Calculated properties

| formula | system | method | remark | result |
|---|---|---|---|---|
| a-InGaZnO4 (low density, 5.53 g/cc) | In atom (bonded to 5 O; to 6 O without the defect; 2.52 Å from the defect) at an O vacancy (charge +2; the missing O was bonded to 1 In, 2 Ga and 1 Zn; nearest metals Ga at 2.1 Å, Ga at 2.2 Å, In at 2.5 Å, Zn at 2.8 Å and Ga at 3.7 Å) | DFT (r2SCAN) | such values missed their lab check, which had only other elements; a learned potential made the glass | indium-115 quadrupolar coupling C_Q 312 MHz; EFG asymmetry parameter η 0.66 |
| amorphous phase of In-Ga-Zn-O with 4:2:3 cation stoichiometry | In atom (bonded to 5 O; 3.93 Å from the defect) at an O vacancy holding one H (charge +1; as H on metal; the missing O was bonded to 1 In, 1 Ga and 2 Zn; nearest metals Ga at 1.7 Å, Zn at 2.1 Å, In at 2.5 Å, Zn at 2.8 Å and Zn at 3.5 Å) | HSE06 on r2SCAN geometries | such values missed their lab check, which had only other elements; a learned potential made the glass | indium-115 quadrupolar coupling C_Q -237 MHz |